Calculated properties

With HSE06 ΔSCF on r2SCAN+rVV10 geometries, we obtain for a Xe atom (no bond to the surface) of reacted XeF2 (split into Xe (with no bond to the surface) and 2 × F (on Hf)) on amorphous HfO2 surface at a coverage of 6.7 F atoms per nm² (at a coverage of 0.84/nm²) (remark: its lab check passed, but had no case like this; one small patch, and a learned potential made the glass; the surface is metastable, as it has a lower form; other products may be lower) an E_B(Xe 3d5/2) (adsorbate-free surface E_vac = 0, calibrated to one experimental line) of 675.14 eV.